bare Ge(100), with buckled dimers (p(2×2)), Si atom (in Cl5Si2; bonded to 2 Cl and Si, and to Ge of the surface) of reacted Si2Cl6 (split into Cl5Si2 (on Ge) and Cl (on Ge)), coverage 0.78 per nm² by PBEsol ΔSCF on r2SCAN+rVV10 geometries (remark: its lab check passed, but had no case like this; other products may be lower) -> EB(Si 2p3/2) (adsorbate-free surface E_vac = 0, calibrated to one experimental line) 106.29 eV
(111)-oriented CoSi2 with a bare surface ending in the atomic planes Si, Co, Si, surface Si atom (bonded to 3 Co and 3 Si, and to Cl of the adsorbate; level with the adsorbate-free surface's top heavy atom; one of 3 alike) beside reacted WCl6 (split into Cl5W (on Co and Si) and Cl (on Si)), coverage 0.91 × 10¹⁴ cm⁻² by RPBE ΔSCF on r2SCAN+rVV10 geometries (remark: its lab check passed, but had no case like this; other products may be lower) -> Si 2p3/2 BE (vs. EF, one-point calibration to experiment) 99.77 eV, Si 2p3/2 CLS relative to the substrate component 0.28 eV
bare wurtzite ZnO(10-10), Si atom (in Cl3Si; bonded to 3 Cl, and to O of the surface) of the adsorbed product of the step Si2Cl6 → SiCl3* + SiCl3* (SiCl3 = trichlorosilyl), coverage 0.75 per nm² by PBEsol ΔSCF on r2SCAN+rVV10 geometries (remark: its lab check passed, but had no case like this; the product may have lower forms) -> EB(Si 2p3/2) (adsorbate-free surface E_vac = 0, calibrated to one experimental line) 108.40 eV
adsorbate-free β-Si3N4(0001), surface Si atom (bonded to 3 N, and to Co of the adsorbate; 0.2 Å below the adsorbate-free surface's top heavy atom) beside intact adsorbed CoCp(CO)2, coverage 0.67 × 10¹⁴ cm⁻² by PBEsol ΔSCF on r2SCAN+rVV10 geometries (remark: its lab check passed, but had no case like this; the surface is metastable, as it has a lower form) -> EB(Si 2p3/2) (adsorbate-free surface E_vac = 0, calibrated to one experimental line) 106.69 eV, Si 2p3/2 CLS relative to the substrate component -0.03 eV
bare C54-TiSi2(001), Si atom (bonded to 2 Cl, and to 2 Si and 2 Ti of the surface) of intact adsorbed SiCl2, coverage 0.64 per nm² by PBEsol ΔSCF on r2SCAN+rVV10 geometries (remark: its lab check passed, but had no case like this; the thin slab distorts; the surface is metastable, as it has a lower form; at best metastable, as a reacted form is lower) -> Si 2p3/2 BE (vs. EF, one-point calibration to experiment) 100.53 eV, Si 2p3/2 CLS relative to the substrate component 1.37 eV
bare θ-TaN(0001), ending in Ta, Si atom (in C4H12NSi; bonded to N and 2 C, and to 2 Ta of the surface) of reacted SiMe3(NMe2) (split into C4H12NSi (on Ta), CH2 (on Ta) and H (on Ta)), coverage 1.12 × 10¹⁴ cm⁻² by r2SCAN ΔSCF on r2SCAN+rVV10 geometries (remark: its lab check passed, but had no case like this; the surface is metastable, as it has a lower form; other products may be lower) -> Si 2p3/2 BE (vs. EF, one-point calibration to experiment) 100.12 eV
bare NiSi(010), in the setting Pnma, whose b is the shortest axis, surface Si atom (bonded to 4 Ni and Si, and to F of the adsorbate; 0.1 Å above the adsorbate-free surface's top heavy atom; one of 2 alike) beside reacted SF4 (split into F2S (on Ni) and 2 × F (on Si)), coverage 0.89 per nm² by RPBE ΔSCF on r2SCAN+rVV10 geometries (remark: its lab check passed, but had no case like this; the thin slab distorts; the surface is metastable, as it has a lower form; other products may be lower) -> Si 2p3/2 BE (vs. EF, one-point calibration to experiment) 100.11 eV, Si 2p3/2 CLS relative to the substrate component 0.44 eV
bare Ta(110) surface, Si atom (in C3H9Si; bonded to 3 C, and to 3 Ta of the surface) of the adsorbed product of the step SiHMe3 → SiMe3* + H*, coverage 0.81 × 10¹⁴ cm⁻² by PBEsol ΔSCF on r2SCAN+rVV10 geometries (remark: its lab check passed, but had no case like this; the product may have lower forms) -> Si 2p3/2 BE (vs. EF, one-point calibration to experiment) 99.88 eV
amorphous SiO2 bearing 4.1 OH groups per square nanometer, Si atom (in a molecule with no bond to the surface; bonded to 4 I) of intact adsorbed SiI4, coverage 0.69 × 10¹⁴ cm⁻² by r2SCAN ΔSCF on r2SCAN+rVV10 geometries (remark: its lab check passed, but had no case like this; one small patch, and a learned potential made the glass; the surface is metastable, as it has a lower form) -> EB(Si 2p3/2) (adsorbate-free surface E_vac = 0, calibrated to one experimental line) 108.09 eV, Si 2p3/2 CLS relative to the substrate component -0.77 eV, initial-state component of the Si 2p3/2 binding energy shift with respect to the substrate line 0.69 eV, core-hole screening contribution to the Si 2p3/2 BE shift relative to the substrate signal -1.46 eV
zinc-blende ZnS(110), with one H2S for each top Zn, a third of them split into SH and H, Si atom (in C5H16NSi, which has no bond to the surface; bonded to 3 C and N) of reacted SiMe3(NMe2) (turned into C5H16NSi (with H from the slab, with no bond to the surface)), coverage 0.82 per nm² by r2SCAN ΔSCF on r2SCAN+rVV10 geometries (remark: its lab check passed, but had no case like this; the surface is metastable, as it has a lower form; other products may be lower) -> EB(Si 2p3/2) (adsorbate-free surface E_vac = 0, calibrated to one experimental line) 107.16 eV
Si(100)-2×1 surface saturated with H–Si–Si–NH2 dimers, all oriented the same way within a row, Si atom (in SiH3; bonded to 3 H, and to Si of the surface) of reacted Si2H6 (split into H5NSi (with NH2 from the slab, with no bond to the surface) and SiH3 (on Si)), coverage 0.85 × 10¹⁴ cm⁻² by PBEsol ΔSCF on r2SCAN+rVV10 geometries (remark: its lab check passed, but had no case like this; other products may be lower) -> EB(Si 2p3/2) (adsorbate-free surface E_vac = 0, calibrated to one experimental line) 104.22 eV, Si 2p3/2 CLS relative to the substrate component 0.83 eV